compound & space group & system & method & result \\
\hline
Al3ZnCo4 & P4/mmm & on the lattice of Co4ZnGa3 & BEEF-vdW & density of states within about 0.2 eV of the Fermi energy 0.359 states/eV per atom \\
Ni8Co2Mn & C2/m & - & r2SCAN & magnetic moment per atom 1.16 Bohr magnetons per atom \\